First-principles data

crystal, case, functional, result
first intermediate in the aqueous cleavage of the Zr-O bond of Zr(OH)3-OZr(OH)3 (a cluster model of ZrO2) by oxalic acid, "3 further explicit waters, etchant at 1 mol/L, a path on which the metal first binds the new group; at this point: with the bond whole and a new group other than water on the metal", ωB97M-V/SMD//B3LYP-D4, Zr-O Wiberg bond order (bond to the leaving group) 0.50; intrinsic atomic orbital charge on the central Zr 1.75 e; intrinsic atomic orbital charge on the leaving O -0.82 e
the second intermediate in the aqueous cleavage of the Zr-O bond of Zr(OH)2F-OZr(OH)3 (a cluster model of ZrO2) by H2O2 (keeping its O-O bond), "3 further explicit waters, etchant at 1 mol/L, a path on which the metal first binds the new group; at this point: with the bond whole and a new group other than water on the metal", ωB97M-V/SMD//B3LYP-D4, Zr-O Wiberg bond order (bond to the leaving group) 0.91
second transition state in the aqueous cleavage of the Zr-O bond of Zr(OSiH3)2(OH)-OSiH3 (a cluster model of a silicate of Zr) by F⁻, "3 further explicit waters, etchant at 1 mol/L, a path on which the metal first binds the new group; at this point: 2 H transfers", ωB97M-V/SMD//B3LYP-D4, Zr-O Wiberg bond order (bond to the leaving group) 0.36; intrinsic atomic orbital charge on the central Zr 1.71 e; intrinsic atomic orbital charge on the leaving O -0.95 e
the second transition state in the aqueous cleavage of the Zr-O bond of Zr(OH)3-OZr(OH)3 (a cluster model of ZrO2) by H3PO4, "2 further explicit waters, etchant at 1 mol/L, a path on which the metal first binds the new group; at this point: H transfer", ωB97M-V/SMD//B3LYP-D4, Zr-O Wiberg bond order (bond to the leaving group) 0.77; intrinsic atomic orbital charge on the central Zr 1.82 e; intrinsic atomic orbital charge on the leaving O -0.85 e